* an isolated pair of neutral K and Sb atoms, lowest electronic state found, spin-unrestricted: scalar-relativistic r2SCAN (remark: spin-contaminated, so the true ground state's may differ) net number of unpaired spins (0.25 Å apart) 0.00